Computed values

| compound | space group | measured | theory | remark | result |
|---|---|---|---|---|---|
| tetragonal Cu2Ag2Rh3 | I4mm | - | vdW-DF3-opt2 | doubtful: it includes the strain energy of another functional's geometry | formation energy 0.1 eV per atom |
| orthorhombic SnZnCu2S4 | Ama2 | SnZnCu2S4 (tetragonal): density 4.55 g/cm³ (calculated from X-ray cell) | r²SCAN | - | density 4.565 g/cm³; mean distance to the nearest neighbour 2.303 Å; lattice constant a 7.670 Å; lattice constant b 7.722 Å; lattice constant c 10.79 Å |